{"compound": "orthorhombic ordered Sn0.5Si0.5O2", "space_group": "Cmmm", "system": "uniaxial strain ε = +0.8% along [100]", "method": "DFT-PBEsol", "wavenumber of the lowest-lying optical phonon at the Brillouin zone centre (negative if imaginary) [cm^-1]": 139.7, "one-third of the trace of the high-frequency dielectric tensor": 4.094}
{"compound": "face-centered cubic platinum", "system": "ε_biax = -1.5% in the (001) plane, all other strains zero", "method": "PET-OMAD-S (machine-learned potential)", "elastic strain energy [meV/atom]": 12.17, "average in-plane stress (σxx + σyy)/2 (tensile > 0) [GPa]": -9.104}